First-principles data

Crystal & Space group & Theory & Result \\
\hline
Ba3P2 & P-3m1 & r2SCAN+rVV10 & Ba 5p electron count per atom (filled states) 6.0; DOS-weighted average of E − E$_{VBM}$ over occupied Ba 5p states -13.34 eV; P 3p electron count per atom (filled states) 5.0; DOS-weighted average of E − E$_{VBM}$ over occupied P 3p states -1.07 eV \\
Cs$_{3}$V$_{4}$O$_{14}$Te$_{2}$Cl & Pnnm & r2SCAN+U & Cs 5p electron count per atom (filled states) 6.0; DOS-weighted average of E − E$_{VBM}$ over occupied Cs 5p states -7.38 eV; V 3d electron count per atom (filled states) 3.0; DOS-weighted average of E − E$_{VBM}$ over occupied V 3d states -4.11 eV; Te 5s electron count per atom (filled states) 1.3; DOS-weighted average of E − E$_{VBM}$ over occupied Te 5s states -9.28 eV \\
La8Ir2Pt3 & C2/m & r²SCAN & La 5d electron count per atom (filled states) 2.0; occupied La 5d band centre relative to E$_{F}$ -2.32 eV; La 4f electron count per atom (filled states) 0.2; occupied La 4f band centre relative to E$_{F}$ -2.50 eV; Ir 5d electron count per atom (filled states) 8.0; occupied Ir 5d band centre relative to E$_{F}$ -2.78 eV \\
CuY$_{2}$Ge$_{3}$ & Pmm2 & r²SCAN & Y 4d electron count per atom (filled states) 2.2; occupied Y 4d band centre relative to E$_{F}$ -2.56 eV; Cu 3d electron count per atom (filled states) 9.7; occupied Cu 3d band centre relative to E$_{F}$ -3.79 eV; Ge 4s electron count per atom (filled states) 1.3; occupied Ge 4s band centre relative to E$_{F}$ -9.50 eV \\